Simulation summary

Pt4Pd5Ge4 (space group I4/m) / r2SCAN / cell parameter a: 10.04 angstrom / c-axis length: 3.947 angstrom / ρ: 13.39 g/cm³ / average distance from each atom to its closest neighbor: 2.514 angstrom / smallest interatomic separation: 2.488 angstrom
delafossite CoPtO₂, substitutional Cd impurity at the Co site (Cd_Co), 1 in 7 / r2SCAN / cell parameter a: 2.867 angstrom / c-axis length: 17.98 angstrom / mean dopant-site bond length (CN = 6): 2.151 angstrom / ΔV/V (per-atom volumes): 4.335 %
ThCoSb (space group F-43m), Ni substituting for Co, 1 in 8 / r2SCAN / cell parameter a: 6.505 angstrom / mean dopant-site bond length (CN = 8): 2.839 angstrom / ΔV/V (per-atom volumes): 0.212 %
Zn₂SSe (space group No. 6), substitutional F impurity at the S site (F_S) (site 3 of 3), 1 in 6 / r2SCAN / cell parameter a: 6.732 angstrom / unit-cell parameter b: 3.908 angstrom / c-axis length: 9.524 angstrom / mean dopant-site bond length (CN = 4): 2.272 angstrom / ΔV/V (per-atom volumes): -1.010 %
ZnPS₃, substitutional Cd impurity at the Zn site (Cd_Zn) in a sheet, 1 in 6 / PBEsol / cell parameter a: 5.928 angstrom / unit-cell parameter b: 6.032 angstrom / vertical distance between the top and bottom atoms: 4.215 angstrom / mean dopant-site bond length (CN = 4): 2.661 angstrom / ΔA_atom/A_atom: -0.013 %
SnSi₃C₂Ge₂ (space group No. 156), substitutional Bi impurity at the Si site (Bi_Si) (next to 3 C and 1 Ge), 1 in 12 / r2SCAN / cell parameter a: 3.676 angstrom / c-axis length: 12.06 angstrom / mean dopant-site bond length (CN = 4): 2.564 angstrom / ΔV/V (per-atom volumes): 3.829 %
NiAs-type titanium monoselenide (space group No. 194), substitutional Nb impurity at the Ti site (Nb_Ti), 1 in 18 / r2SCAN / cell parameter a: 3.427 angstrom / c-axis length: 6.761 angstrom / mean dopant-site bond length (CN = 6): 2.647 angstrom / ΔV/V (per-atom volumes): 0.197 %
Zn₄Cd₃MgO₈ (space group No. 6), substitutional S impurity at the O site (S_O) (site 8 of 8), 1 in 16 / HSE06 / cell parameter a: 5.970 angstrom / unit-cell parameter b: 3.419 angstrom / c-axis length: 10.87 angstrom / mean dopant-site bond length (CN = 4): 2.308 angstrom / ΔV/V (per-atom volumes): 3.136 %
kyanite (Al₂SiO₅), substitutional Pb impurity at the Si site (Pb_Si) (site 2 of 2), 1 in 4 / HSE06 / cell parameter a: 5.625 angstrom / unit-cell parameter b: 7.271 angstrom / c-axis length: 8.025 angstrom / mean dopant-site bond length (CN = 4): 1.981 angstrom / ΔV/V (per-atom volumes): 5.183 %
P₂Se (space group No. 11), substitutional S impurity at the P site (S_P) (next to 3 P), 1 in 16 / r2SCAN+D3(BJ) / cell parameter a: 5.353 angstrom / unit-cell parameter b: 3.368 angstrom / c-axis length: 7.436 angstrom / mean dopant-site bond length (CN = 3): 2.427 angstrom / ΔV/V (per-atom volumes): 0.804 %
Ru₂NaKO₆ (space group No. 15) / PBEsol (remark: not the ground state) / cell parameter a: 8.172 angstrom / unit-cell parameter b: 13.35 angstrom / c-axis length: 6.983 angstrom / ρ: 3.209 g/cm³ / average distance from each atom to its closest neighbor: 1.934 angstrom / interaxial angle β in the conventional cell: 101.8 degrees
magnesium orthosilicate (space group No. 36), substitutional Ga impurity at the Mg site (Ga_Mg) (6-fold site), 1 in 12 / HSE06 / cell parameter a: 2.766 angstrom / unit-cell parameter b: 9.447 angstrom / c-axis length: 9.436 angstrom / mean dopant-site bond length (CN = 6): 2.163 angstrom / ΔV/V (per-atom volumes): 1.879 %